Simulation summary

oxygen vacancy (V_O) in the vicinity of the β-Ga$_{2}$O$_{3}$(010)/amorphous SiO$_{2}$ interface, layer: amorphous SiO$_{2}$, distance from interface 1: 4.3 Å, bonded atoms: 2 Si / HISS (remark: one site in one model; a metastable level in HSE06; a nearby site is lower; a lower state of another sort isn't counted; not converged with the cell's size; the same calculation in HSE06 missed its lab check) / E(+2/+1) − E$_{V}$(β-Ga$_{2}$O$_{3}$): 3.96 eV
V_O–N complex near the a-Al$_{2}$O$_{3}$/β-Ga$_{2}$O$_{3}$($\bar{2}$01) interface, at a depth of 0.7 Å in amorphous Al$_{2}$O$_{3}$ from interface 2 / HISS (remark: one site in one model; a metastable level in HSE06; includes a wider rearrangement of the stack; an unsure charge correction; the same calculation in HSE06 missed its lab check) / E(+5/+4) − E$_{V}$(β-Ga$_{2}$O$_{3}$): 2.42 eV